{"formula": "Ag1 O3 Se1", "sg": "P-1, no. 2", "case": "two-dimensional structure, 1L", "xc": "HSE12s", "remark": "doubtful: this k-mesh is coarse for a metal", "ionization energy [eV]": 7.43}
{"formula": "Ca2 O4 V1", "case": "(010)-oriented film, with a thickness of about 14 Å, orientation given in the ordered crystal's own axes", "xc": "HSE12s", "magnetic moment [μB per atom]": 0.14}
{"formula": "Ge1 Mn2", "sg": "I4/mmm, no. 139", "case": "(1 0 0)-oriented surface, 8.8-Å-thick slab", "xc": "hybrid DFT (HSE06)", "density of states within about 0.2 eV of the Fermi level [states/eV per atom]": 0.363, "spin polarisation near the Fermi level [%]": -2.43}
{"formula": "Ru1 Se1 Te1 Zr6", "sg": "P-6, no. 174", "xc": "HSE12s", "bulk modulus [GPa]": 129}
{"formula": "neptunium phosphide", "sg": "Pm-3m, no. 221", "xc": "DFT-PBEsol", "density of states within about 0.4 eV of the Fermi level [states/eV per atom]": 2.232, "spin polarisation near the Fermi level [%]": 85.83, "shear modulus (Hill average) [GPa]": 28.27, "Young's modulus (Hill average) [GPa]": 78.45, "elastic constant C11 [GPa]": 176.2, "elastic constant C12 [GPa]": 85.79}
{"formula": "Ga3 Ta1 V4", "sg": "Immm, no. 71", "xc": "hybrid DFT (HSE06)", "density of states within about 0.2 eV of the Fermi level [states/eV per atom]": 0.389}
{"formula": "HfTiGe4", "sg": "C2/m", "xc": "hybrid DFT (HSE06)", "calculated band gap [eV]": 0.00}
{"formula": "C2 F6 O6 S2 Zn1", "sg": "R-3, no. 148", "case": "two-dimensional structure, 1L", "xc": "r2SCAN+D3(BJ)", "electron affinity [eV]": 1.28}
{"formula": "Bi1 O2 Y2", "sg": "I4/mmm, no. 139", "case": "Sn replacing Bi, 1 out of 5", "xc": "hybrid DFT (HSE06)", "density of states within about 0.4 eV of the Fermi level [states/eV per atom]": 0.130}
{"formula": "In1 Pd2 Pu2", "sg": "P4/mbm, no. 127", "case": "(1 0 1)-oriented surface, 3.5-Å-thick slab", "xc": "DFT (LDA)", "remark": "not the ground state; doubtful: it includes the strain energy of another functional's geometry", "surface energy [J/m²]": 1.47}
{"formula": "As1 Hg1 P1", "sg": "P3m1, no. 156", "case": "(11-20)-oriented surface, 7.0-Å-thick slab", "xc": "HISS", "ionization energy [eV]": 5.07}
{"formula": "Mo1 N2 Zr1", "sg": "P31m, no. 157", "case": "(10-10)-oriented surface, 6.0-Å-thick slab", "xc": "PET-OMat-S+D3(BJ) (machine-learned potential)", "surface energy [J/m²]": 3.12}
{"formula": "Si1 Ti3", "sg": "Pm-3n, no. 223", "xc": "rVV10", "density of states within about 0.4 eV of the Fermi level [states/eV per atom]": 1.444}
{"formula": "Ag2 S6 Sb1 V3", "sg": "P-62m, no. 189", "case": "neutral antisite Sb on the Ag sublattice, pure-element reservoirs, 36-atom supercell", "xc": "MS0", "remark": "doubtful: it includes the strain energy of another functional's geometry", "formation energy [eV]": -0.50}
{"formula": "Al6 Cd4 O12 Te1", "sg": "I-43m, no. 217", "case": "Si replacing Al, 1 out of 12", "xc": "MACE-MPA-0 (machine-learned potential)", "substitution energy [eV]": 0.63}
{"formula": "Mg2BiN", "sg": "R-3m", "case": "neutral Mg-on-Bi antisite, 28-atom cell, from the pure elements", "xc": "WC", "remark": "doubtful: it includes the strain energy of another functional's geometry", "formation energy [eV]": 0.22}